DFT results

1. Mo6AlNiMg3N12 (P312, no. 149), (2-1-12) surface plane: r²SCAN work function 4.35 eV
2. Tc2SBr2Cl4 (C2/m, no. 12), (203) surface plane: r²SCAN+rVV10 work function 6.46 eV
3. Pd16Ni2B3 (C2/m, no. 12), (010) surface plane: r²SCAN work function 4.47 eV
4. Co3MnMgGe (P63mc, no. 186), (11-20) surface plane: r²SCAN+rVV10 work function 3.78 eV